First-principles data

Calculations on the gas-phase dissociative ionization e⁻ + InMe2(CF3) → InMe(CF3) + CH3⁺ + 2 e⁻ with r2SCAN-D4//ωB97X-D3(BJ) (remark: not checked against measurements) yield a thermochemical threshold energy at 0 K of 12.57 eV.
Calculations on gas-phase dissociative attachment (e + AlH(SiH3) → SiH3 + AlH⁻) with r2SCAN-D4//ωB97X-D3(BJ) (remark: not checked against measurements) yield a thermochemical threshold energy at 0 K of 1.30 eV.
Calculations on the gas-phase dissociative electron attachment e⁻ + Si(tBu)F2 → SiF2 + tBu⁻ with B2GP-PLYP-D3(BJ)//ωB97X-D3(BJ) (remark: not checked against measurements) yield a thermochemical threshold energy at 0 K of 1.57 eV.
With r2SCAN-D4//ωB97X-D3(BJ), we obtain for the gas-phase EI fragmentation BHFCl + e⁻ → [BHCl]⁺ + F + 2e⁻ (remark: not checked against measurements) a thermochemical threshold energy at 0 K of 14.82 eV.